Simulation summary

crystal	symmetry	system	theory	remark	result
PdAu2Zn2	R-3m	at 6 GPa	DFT-PBEsol	without LO-TO splitting	highest zone-center phonon frequency 199 cm-1
As2BiCsZn4	No. 123	at p = 1 GPa	PET-OMAD-S (machine-learned potential)	-	volume 23.7 Å³/atom
Cd4ZnSe5	I-4m2	-	PET-OMAD-S (machine-learned potential)	-	volume 26.9 Å³/atom
ClHgTl	No. 129	-	DFT (LDA)	-	volume 26.6 Å³/atom
AlB2P3	No. 156	uniaxial strain ∥ [0001]: +0.75%	DFT-HSE06	-	computed band gap 0.74 eV
ordered Ga0.25Al0.75As0.75Sb0.25	No. 156	ε_biax = +2.4% in the (0001) plane, all other strains zero	B1WC	-	computed band gap 0.83 eV
MgPt2Ta	No. 123	-	DFT (LDA)	-	volume 15.2 Å³/atom
BCa3O3Sb	No. 194	-	DFT-PBEsol	-	volume 17.9 Å³/atom
SrO2	Cmcm	on the lattice of CaO2	DFT-PBEsol	-	mean distance to the nearest neighbour 1.762 Å; mean distance from the Sr site to its 8 nearest neighbours 2.385 Å
CuYGeS4	I-4	-	DFT-r2SCAN	doubtful: it relaxed to a cell whose proportions differ from the given one's by over 8%	formation energy -1.02 eV/atom
AsNaOSr2	No. 123	-	SevenNet-l3i5+D3(BJ) (machine-learned potential)	-	volume 22.4 Å³/atom
Mo2Ni	I4/mcm	-	BEEF-vdW	-	formation energy 0.09 eV/atom